* CoFePt2Ni4 (No. 47): PET-OMat-S (machine-learned potential) VRH shear modulus G 94.84 GPa, Young's modulus (Voigt–Reuss–Hill average) 237.9 GPa, Poisson's ratio νH in the Hill approximation 0.255, longitudinal wave velocity of the polycrystalline aggregate 4.799 km/s, S-wave velocity of the polycrystalline material 2.754 km/s, elastic Debye temperature θD 394.8 K
* Nb6CN2 (No. 163): MACE-MPA-0 (machine-learned potential) VRH shear modulus G 92.44 GPa, Young's modulus (Voigt–Reuss–Hill average) 247.1 GPa, max. Γ phonon freq. (computed cell) 571.8 cm-1, energy relative to the P312 ordering 0.127 meV/atom
* ordered Sn0.125Si0.875 (No. 215), lattice parameters set to GeSi7 values: DFT (LDA) VRH shear modulus G 58.02 GPa, Young's modulus (Voigt–Reuss–Hill average) 148.2 GPa, c11 168.8 GPa, c12 81.77 GPa, c44 70.33 GPa
* BiSbSe2I2 (No. 31): PET-OMat-S+D3(BJ) (machine-learned potential) VRH shear modulus G 10.51 GPa, Young's modulus (Voigt–Reuss–Hill average) 27.10 GPa, Poisson's ratio νH in the Hill approximation 0.289
* HfZr2N3 (P-3m1): MACE-MPA-0 (machine-learned potential) VRH shear modulus G 129.2 GPa, Young's modulus (Voigt–Reuss–Hill average) 332.3 GPa, c11 422.2 GPa, c12 163.3 GPa, c13 189.4 GPa, c33 396.4 GPa
* In2TeSe (R3m): PBE+D3(BJ) VRH shear modulus G 14.31 GPa, Young's modulus (Voigt–Reuss–Hill average) 36.08 GPa, c11 56.75 GPa, c12 17.75 GPa, c13 12.83 GPa, c33 33.94 GPa
* Lu2ScInN4 (No. 119): PET-MAD-S 1.6+D3(BJ) (machine-learned potential) VRH shear modulus G 139.3 GPa, Young's modulus (Voigt–Reuss–Hill average) 332.9 GPa, c11 368.0 GPa, c12 81.08 GPa, c13 98.39 GPa, c33 345.1 GPa
* Ni2CoPtAl4 (P4/mmm): MACE-MPA-0 (machine-learned potential) VRH shear modulus G 67.23 GPa, Young's modulus (Voigt–Reuss–Hill average) 179.8 GPa, c11 246.2 GPa, c12 144.7 GPa, c13 165.3 GPa, c33 213.7 GPa
* GdTlSeTe (No. 160): MACE-MPA-0 (machine-learned potential) VRH shear modulus G 17.93 GPa, Young's modulus (Voigt–Reuss–Hill average) 44.81 GPa, c11 56.84 GPa, c12 13.05 GPa, c13 19.61 GPa, c33 50.00 GPa
* bcc Fe (No. 229): MACE-MPA-0 (machine-learned potential) VRH shear modulus G 98.90 GPa, Young's modulus (Voigt–Reuss–Hill average) 255.5 GPa, c11 292.3 GPa, c12 160.6 GPa, c44 129.8 GPa, Poisson's ratio νH in the Hill approximation 0.292 [experiment: shear modulus = 82 GPa (α bcc), Young's modulus = 197 GPa (298 K), C11 = 237 GPa (α, single crystal), C12 = 140 GPa (α, 298 K), C44 = 112 GPa (bcc, extrapolated to 0 K), Poisson's ratio = 0.28 (welded)]
* TiMo3C4 (No. 12): PET-OMAD-S (machine-learned potential) VRH shear modulus G 152.0 GPa, Young's modulus (Voigt–Reuss–Hill average) 391.4 GPa, Poisson's ratio νH in the Hill approximation 0.287, longitudinal wave velocity of the polycrystalline aggregate 8.024 km/s, S-wave velocity of the polycrystalline material 4.384 km/s, elastic Debye temperature θD 674.0 K
* K3As (P63/mmc), on the lattice of K3P: DFT (LDA) VRH shear modulus G 10.79 GPa, Young's modulus (Voigt–Reuss–Hill average) 28.07 GPa, c11 43.11 GPa, c12 20.61 GPa, c13 8.86 GPa, c33 48.53 GPa